Calculated properties

crystal, symmetry, functional, net spin moment [μB per atom], measured
Heusler MnRh2Sn, -, optB86b-vdW, 1.2, "saturation moment per atom 0.775 μB (Heusler, 5 K)"
L10 MnPd, P4/mmm, LAK, 0.0, -